Calculated properties

formula  case  functional  remark  theoretical mean energy of the minority-spin Ge p level in the gap (above the valence band edge) [eV]  theoretical bottom of the minority-spin Ge p level in the gap (above the valence band edge) [eV]  theoretical top of the minority-spin Ge p level in the gap (above the valence band edge) [eV]  filling of the minority-spin Ge p level in the gap [%]  share on Ge of the minority-spin Ge p level in the gap [%]
GaN (P63mc) with Ge on 1.39% of the N sites (6.1×10²⁰ cm⁻³)  periodic array of neutral dopants, at the undoped r2SCAN lattice, no spin-orbit coupling  r2SCAN  not checked against measurements  1.04  0.81  1.21  67  29